{"compound": "pristine (0001) facet of α-phase Al2O3", "system": "Cl atom (bonded to Al of the surface; Cl-surface Al 2.12 Å) of reacted SiH2Cl2 (split into SiH2 (on O) and 2 × Cl (on Al)), adsorption density 0.73 nm⁻²", "method": "r²SCAN+rVV10", "remark": "other products may be lower", "height h above the top non-H atom of the adsorbate-free slab [Å]": 2.6}
{"compound": "SiH4(a) + Cl(a) → SiH3(a) + HCl(a) on TaSi2(10-12) (Si-terminated)", "method": "harmonic transition-state theory on r²SCAN+rVV10//rev-vdW-DF2", "remark": "the same calculation in rev-vdW-DF2 missed its lab check on barriers; only an estimate, as no saddle converged", "log10 k_fwd (s⁻¹ per site, unit coverages) at 200 °C": -4.7, "log10 k_fwd (s⁻¹ per site, unit coverages) at 300 °C": -1.4, "log10 k_fwd (s⁻¹ per site, unit coverages) at 400 °C": 0.9, "log10 kb (s⁻¹ per site, unit coverages) at 300 °C": 6.7}
{"compound": "the gas-phase dissociative ionization e⁻ + HfCpBr2 → HfCpBr + Br⁺ + 2 e⁻", "method": "ωB97M-V//ωB97X-D3(BJ)", "remark": "not checked against measurements; a ground state's spin is unsure; spin-contaminated", "thermodynamic threshold (T = 0 K) [eV]": 16.15}
{"compound": "dissociative electron ionisation of an isolated Si(CF3)Cl2 molecule giving neutral Si(CF3)Cl, Cl⁺ and 2 outgoing electrons", "method": "PBE0-D3(BJ)//ωB97X-D3(BJ)", "remark": "not checked against measurements", "thermodynamic threshold (T = 0 K) [eV]": 16.38}
{"compound": "the reaction CH3CH(CH3)N* → CH3C(CH3)N* + H* on Ni(111)", "method": "harmonic transition-state theory on RPBE//rev-vdW-DF2", "decadic logarithm of the forward rate coefficient in s⁻¹ at 200 °C": 4.6, "decadic logarithm of the forward rate coefficient in s⁻¹ at 300 °C": 6.1, "decadic logarithm of the forward rate coefficient in s⁻¹ at 400 °C": 7.2, "log10 kb (s⁻¹ per site, unit coverages) at 300 °C": 5.2}
{"compound": "In-doped wurtzite AlN (8.33% of cations replaced), dopants in full columns along [0001]", "system": "unstressed, Al44In4N48 simulation cell, collective (uniform) polarization switching through a layered hexagonal intermediate structure", "method": "LDA", "remark": "the same calculation in r2SCAN+rVV10 missed its lab check; real films switch at far lower fields", "ideal coercive field from the steepest point of the switching energy profile, forward [MV/cm]": 33.0, "intrinsic coercive field from the maximum slope of the switching path, backward [MV/cm]": 33.0}
{"compound": "clean Ru(0001)", "system": "Si atom (in C2H6ClSi; bonded to 2 C and Cl, and to 2 Ru of the surface) of reacted SiMe2Cl2 (split into C2H6ClSi (on Ru) and Cl (on Ru)), adsorption density 0.99 nm⁻²", "method": "r²SCAN ΔSCF on r²SCAN+rVV10 geometries", "remark": "not checked against measurements; other products may be lower", "core-level Si 2p3/2 binding-energy shift (relative to Si bonded to 2 C and 2 Cl in gaseous SiMe2Cl2, after adding the adsorbate-free surface's work function) [eV]": -2.86, "initial-state part of the Si 2p3/2 shift (relative to Si bonded to 2 C and 2 Cl in gaseous SiMe2Cl2, after adding the adsorbate-free surface's work function) [eV]": -0.05, "final-state (screening) part of the Si 2p3/2 shift (relative to Si bonded to 2 C and 2 Cl in gaseous SiMe2Cl2, after adding the adsorbate-free surface's work function) [eV]": -2.81}
{"compound": "gas-phase dissociative electron attachment e⁻ + SiMe3(NHtBu) → SiMe2(NHtBu)⁻ + CH3", "method": "PBE0-D3(BJ)//ωB97X-D3(BJ)", "remark": "not checked against measurements", "thermodynamic threshold (T = 0 K) [eV]": 3.00}